DFT results

Crystal, Symmetry, System, Functional, "MLIP adsorption energy of C (MLIP-relaxed structure, no DFT relaxation) [eV]", "MLIP adsorption energy of CH3 at the MLIP-relaxed geometry, without DFT relaxation [eV]", "MLIP adsorption energy of C relative to that of CH3 (MLIP-relaxed structure, no DFT relaxation) [eV]"
LaPdIn2, Cmcm, (010) surface, "learned potential, on a structure that it relaxed and DFT didn't", 2.91, 0.71, 2.20